[hybrid DFT (HSE06)] SiO2 on 4H-SiC(11-20), added C atom (bonded to 1 O at 1.13 Å and 1 C at 1.35 Å with an angle of 170°; 0.7 Å into the amorphous SiO2 from the interface) at interstitial C (charge +2; 0.7 Å into the amorphous SiO2 from the interface) in a stack (remark: one small model of the interface; atoms move off their sites): intrinsic-atomic-orbital (IAO) charge of C (ground state) = 0.56 e